r2SCAN run on PdPt15Cu4 in P4/mmm, no. 123 finished: plasma energy ħω_p = 5.15 eV, RMS Fermi velocity = 4.24 ×10⁵ m/s, resistivity–mean free path product (ρλ) = 8.85 ×10⁻¹⁶ Ω m², plasma frequency along the direction where it is lowest = 4.67 eV, largest principal plasma frequency = 5.37 eV, resistivity–mean free path product along the best axis = 8.20 ×10⁻¹⁶ Ω m²
r2SCAN run on SrCaGa2Sn2 in P63/mmc finished: plasma energy ħω_p = 2.43 eV, RMS Fermi velocity = 4.94 ×10⁵ m/s, resistivity–mean free path product (ρλ) = 44.9 ×10⁻¹⁶ Ω m², plasma frequency along the direction where it is lowest = 1.93 eV, largest principal plasma frequency = 3.21 eV, resistivity–mean free path product along the best axis = 27.6 ×10⁻¹⁶ Ω m²
r2SCAN run on YMgZn3 in Cmcm finished: plasma energy ħω_p = 4.43 eV, RMS Fermi velocity = 5.68 ×10⁵ m/s, resistivity–mean free path product (ρλ) = 15.3 ×10⁻¹⁶ Ω m², plasma frequency along the direction where it is lowest = 2.32 eV, largest principal plasma frequency = 5.83 eV, resistivity–mean free path product along the best axis = 9.46 ×10⁻¹⁶ Ω m²
r2SCAN+U+rVV10 run on Rb2LiNiCl6 in P-3m1, no. 164 finished: plasma energy ħω_p = 1.04 eV, RMS Fermi velocity = 2.09 ×10⁵ m/s, resistivity–mean free path product (ρλ) = 97.0 ×10⁻¹⁶ Ω m², plasma frequency along the direction where it is lowest = 0.15 eV, largest principal plasma frequency = 1.27 eV, resistivity–mean free path product along the best axis = 65.2 ×10⁻¹⁶ Ω m²
r2SCAN run on SrZr2N3 in Immm, no. 71 finished: plasma energy ħω_p = 3.08 eV, RMS Fermi velocity = 3.94 ×10⁵ m/s, resistivity–mean free path product (ρλ) = 23.5 ×10⁻¹⁶ Ω m², plasma frequency along the direction where it is lowest = 2.55 eV, largest principal plasma frequency = 3.41 eV, resistivity–mean free path product along the best axis = 18.2 ×10⁻¹⁶ Ω m²
r2SCAN run on Hf2CuBi in P21/m, no. 11 finished: plasma energy ħω_p = 3.35 eV, RMS Fermi velocity = 3.88 ×10⁵ m/s, resistivity–mean free path product (ρλ) = 17.6 ×10⁻¹⁶ Ω m², plasma frequency along the direction where it is lowest = 1.81 eV, largest principal plasma frequency = 4.51 eV, resistivity–mean free path product along the best axis = 9.70 ×10⁻¹⁶ Ω m²
r2SCAN+rVV10 run on Sr3GeN in Pm-3m, no. 221 finished: plasma energy ħω_p = 2.31 eV, RMS Fermi velocity = 2.66 ×10⁵ m/s, resistivity–mean free path product (ρλ) = 28.1 ×10⁻¹⁶ Ω m², degree of spin polarization of the current = -19 %
r2SCAN run on Y3Mg3Ag2Au in P-62m, no. 189 finished: plasma energy ħω_p = 3.77 eV, RMS Fermi velocity = 4.00 ×10⁵ m/s, resistivity–mean free path product (ρλ) = 15.3 ×10⁻¹⁶ Ω m², plasma frequency along the direction where it is lowest = 3.03 eV, largest principal plasma frequency = 4.92 eV, resistivity–mean free path product along the best axis = 8.70 ×10⁻¹⁶ Ω m²
r2SCAN run on Ba2Mg6Zn3 in P-62m, no. 189 finished: plasma energy ħω_p = 3.79 eV, RMS Fermi velocity = 4.14 ×10⁵ m/s, resistivity–mean free path product (ρλ) = 16.6 ×10⁻¹⁶ Ω m², plasma frequency along the direction where it is lowest = 3.11 eV, largest principal plasma frequency = 4.88 eV, resistivity–mean free path product along the best axis = 9.89 ×10⁻¹⁶ Ω m²
r2SCAN run on LaScPd5Si2 in P4/mmm, no. 123 finished: plasma energy ħω_p = 3.14 eV, RMS Fermi velocity = 4.43 ×10⁵ m/s, resistivity–mean free path product (ρλ) = 24.1 ×10⁻¹⁶ Ω m², plasma frequency along the direction where it is lowest = 3.13 eV, largest principal plasma frequency = 3.17 eV, resistivity–mean free path product along the best axis = 23.0 ×10⁻¹⁶ Ω m²
r2SCAN run on MgFePd4Ga2 in P4/mmm, no. 123 finished: plasma energy ħω_p = 4.67 eV, RMS Fermi velocity = 5.17 ×10⁵ m/s, resistivity–mean free path product (ρλ) = 12.8 ×10⁻¹⁶ Ω m², plasma frequency along the direction where it is lowest = 4.17 eV, largest principal plasma frequency = 4.90 eV, resistivity–mean free path product along the best axis = 11.8 ×10⁻¹⁶ Ω m²
r2SCAN+rVV10 run on TiMo2Te6 in C2/m, no. 12 finished: plasma energy ħω_p = 1.82 eV, RMS Fermi velocity = 3.16 ×10⁵ m/s, resistivity–mean free path product (ρλ) = 51.3 ×10⁻¹⁶ Ω m², plasma frequency along the direction where it is lowest = 1.24 eV, largest principal plasma frequency = 2.24 eV, resistivity–mean free path product along the best axis = 34.4 ×10⁻¹⁶ Ω m²